Compound; Symmetry; Method; Remark; Formation energy per atom [eV per atom]
Ti₂NbIr₉; P-3m1; r2SCAN meta-GGA; -; -0.77
CsAgC₂; P4/mmm; DFT-LDA; -; 0.49
Ca₂BaTe₃; P-3m1; PET-OMAD-S (machine-learned potential); -; -1.67
Lu2Zn2Al4SiGe; Amm2; r2SCAN meta-GGA; -; -0.31
BaLaZn₂Sb₂; P-3m1; r2SCAN meta-GGA; -; -0.83
MgZr₄Zn; P4/mmm; DFT-LDA; doubtful: it relaxed to a cell whose proportions differ from the given one's by over 8%; -0.09
SnGe3; R-3m; DFT-LDA; -; 0.05
Sn2Zn3Te5; I-4m2; r2SCAN meta-GGA; -; -0.26